Simulation summary

Within DFT (LDA), monoclinic TiSnS4 (titanium tin sulfide) (space group P2/m) (remark: doubtful: it includes the strain energy of another functional's geometry) is found to have an E_f of -0.9 eV/atom.
MgHf2O5 (space group Cmcm) was studied in DFT (LDA) (remark: doubtful: it includes the strain energy of another functional's geometry), where its E_f equals -3.7 eV/atom.
cubic Li-Ag-Pb compound Li2AgPb (space group F-43m) was studied in PET-MAD-S 1.6 (machine-learned potential), where its E_f equals -0.3 eV/atom.
Within DFT-PBE, Pb2SSe (space group R-3m) is found to have an E_f of -0.6 eV/atom.
Within DFT-r2SCAN, monoclinic Fe4B3 (iron boride) (space group C2/c) (remark: doubtful: it includes the strain energy of another functional's geometry) is found to have an E_f of -0.2 eV/atom.
Within PET-OMat-S (machine-learned potential), cubic InGa3Sb4 (indium gallium antimonide) (space group P-43m) is found to have an E_f of -0.1 eV/atom.
Within SevenNet-0 (machine-learned potential), TiSnSe4O12 (space group P-1) is found to have an E_f of -1.3 eV/atom.
LiCuAg6O4 (space group I222) was studied in MACE-MPA-0 (machine-learned potential), where its E_f equals -0.4 eV/atom.
A sheet of paraguanajuatite (bismuth selenide) (1 layer) was studied in DFT (LDA), where its E_f equals -0.3 eV/atom.
orthorhombic CdMgSe2 (cadmium magnesium selenide) (space group Pmc21) was studied in PET-OMat-S (machine-learned potential), where its E_f equals -0.9 eV/atom.
hexagonal Ni2SSe (space group P-6m2) was studied in DFT-PBE, where its E_f equals -0.2 eV/atom.
In experiments on LaC2 (I4/mmm), the formation enthalpy is -17 kcal/mol (298 K). Within DFT (LDA), CaC2-type lanthanum dicarbide is found to have an E_f of 0.0 eV/atom.
Within DFT-PBE, GeSc2Se2Te2 (space group Imm2) is found to have an E_f of -1.0 eV/atom.
monoclinic Cu2NCl (space group C2) was studied in revPBE (remark: doubtful: it includes the strain energy of another functional's geometry), where its E_f equals 0.3 eV/atom.
trigonal In2GaPAs2 (space group P3m1) was studied in DFT-r2SCAN (remark: doubtful: it includes the strain energy of another functional's geometry), where its E_f equals -0.4 eV/atom.
A sheet of α-germanium monosulfide (1 layer) was studied in DFT (LDA) (remark: doubtful: it includes the strain energy of another functional's geometry), where its E_f equals -0.2 eV/atom.